Calculated properties

formula & symmetry & system & method & remark & result \\
\hline
Ti2IrRhCo2Al2 & P-4m2 & Fe substituting for Co (site 1 of 2), 1 in 8 & r²SCAN & - & N(E) within ~0.4 eV of EF 0.303 states/eV per atom; spin polarization near the Fermi level 91.28 %; net magnetic moment of the simulation cell (spin only) 7 μ_B; highest spin moment of any atom 1.264 μ_B \\
Ti3PdAl2 & Cmmm & gold on the palladium site (Au_Pd), substituted fraction x = 1/6 & r2SCAN+SOC & - & N(E) within ~0.4 eV of EF 0.924 states/eV per atom \\
MoReS2Te2 & Imm2 & - & vdW-DF-cx & - & N(E) within ~0.4 eV of EF 0.424 states/eV per atom \\
Ca4AuZn & P4/mmm & neutral gold-site vacancy (V_Au), 24 atoms per supercell & GGA-PBEsol & - & N(E) within ~0.4 eV of EF 0.847 states/eV per atom \\
MnGaAl & Amm2 & - & r²SCAN & - & N(E) within ~0.4 eV of EF 0.432 states/eV per atom; spin polarization near the Fermi level -16.11 %; highest spin moment of any atom 2.365 μ_B \\
Y8PtP3Te4 & R-3m & Cl substituting for Te (site 1 of 2), 25% Cl & SCAN+rVV10 & - & N(E) within ~0.4 eV of EF 0.539 states/eV per atom \\
RhAl3 & Cmcm & - & DFT-LDA & - & N(E) within ~0.4 eV of EF 0.216 states/eV per atom \\
Sn2Ge5 & P-1 & neutral Sn vacancy (next to 3 Ge and 1 Sn), 28-atom cell & HSE & - & N(E) within ~0.4 eV of EF 0.172 states/eV per atom \\
ErAuCu4 & F-43m & zinc on the copper site (Zn_Cu), doped with 25% zinc & GGA-PBEsol & doubtful & N(E) within ~0.4 eV of EF 1.143 states/eV per atom \\
C11b Cr2Al & I4/mmm & molybdenum on the chromium site (Mo_Cr), doped with 10% molybdenum & GGA-PBEsol & - & N(E) within ~0.4 eV of EF 0.767 states/eV per atom \\
NbS & P-6m2 & selenium on the sulfur site (Se_S), doped with 5.56% selenium & r²SCAN & - & N(E) within ~0.4 eV of EF 0.581 states/eV per atom \\
rock salt NbC & Fm-3m & tungsten on the niobium site (W_Nb), substituted fraction x = 1/16 & r²SCAN & - & N(E) within ~0.4 eV of EF 0.356 states/eV per atom \\